| formula | symmetry | experiment | theory | remark | formation enthalpy [eV atom⁻¹] |
|---|---|---|---|---|---|
| Y2Ga2I5Cl3 | P1 | - | r2SCAN+rVV10 | - | -1.64 |
| Cu8Ba4TeSe7 | Pm, no. 6 | - | r2SCAN | doubtful: it includes the strain energy of another functional's geometry | -1.01 |
| Rh2Ru | I4/mmm, no. 139 | - | MS-PBEl | doubtful: it includes the strain energy of another functional's geometry | 0.00 |
| spinel VMg2O4 | - | - | OFR2 | doubtful: it includes the strain energy of another functional's geometry | -2.65 |
| HfZrTi6Ge4 | Amm2 | - | SCAN | doubtful: it includes the strain energy of another functional's geometry | -0.69 |
| Pt2Fe | P6_3/mmc, no. 194 | - | PBEsol | - | -0.10 |
| MgLaZnIn | F-43m | - | r2SCAN+SOC | doubtful: it includes the strain energy of another functional's geometry | -0.40 |
| Ga3ZnHf3 | C2/m, no. 12 | - | PBEsol | - | -0.50 |
| Ga4MgSr | P-6m2, no. 187 | - | r2SCAN+D3(BJ) | - | -0.39 |
| HfNb3C2N2 | Cm | - | HSE06 | doubtful: it includes the strain energy of another functional's geometry | -1.02 |
| wurtzite zinc monoselenide | P6_3mc, no. 186 | ZnSe (F-43m): formation enthalpy -38 kcal/mol (298 K) | SevenNet-0 (machine-learned potential) | - | -0.72 |
| K2SBr3Cl3 | Fmm2, no. 42 | - | PBEsol | - | -1.01 |
| Ga3InP3Sb | P3m1, no. 156 | - | PET-OMat-S (machine-learned potential) | - | -0.24 |
| Sr2As | I4/mmm, no. 139 | - | optB88-vdW | doubtful: it includes the strain energy of another functional's geometry | -0.95 |
| Ti3Hf4N7 | R3m, no. 160 | - | vdW-DF2 | doubtful: it includes the strain energy of another functional's geometry | -1.62 |
| Pb6S2Te3Se | C2, no. 5 | - | r2SCAN | - | -0.56 |